hybrid DFT (HSE06) predicts that gamma-CsPbI$_{3}$ (ε$_{biax}$ = +0.5% in the (001) plane) has a d$_{max}$ from Cs to its first coordination shell of 4.516 Å and a strain component in the direction normal to (001) of -0.438 %.
DFT (r2SCAN) gives CsAlSeS (space group Ama2) (uniaxial strain ε = +1% along [001]) a d$_{max}$ from Cs to its first coordination shell of 4.363 Å and an average transverse strain of -0.257 %.
hybrid DFT (HSE06) gives Cs2Sn2Cl5I (space group Amm2) a d$_{max}$ from Cs to its first coordination shell of 3.946 Å.
DFT (r2SCAN) predicts that ordered Cs$_{0.75}$Rb$_{0.25}$Br (space group Cmmm) has a d$_{max}$ from Cs to its first coordination shell of 3.688 Å.